## monoclinic ZrO$_2$ (space group #14), Cl$_{\mathrm{O}}$–Nb$_{\mathrm{Zr}}$ center, charge -1, spin 1/2, on the O site with 3 Zr at a mean 2.09 Å, about C1 symmetry, nucleus: Zr with 7 O at 2.11 to 2.31 Å, 3.02 Å from the atom with the most spin
HSE06 results
remark: hardly checked against measurements for such a metal; the isotropic part lacks core polarization
Zr-91 spin-dipolar hyperfine constant A$_{dip}$ (A∥ = A$_{iso}$ + 2A_dip): 2.10 MHz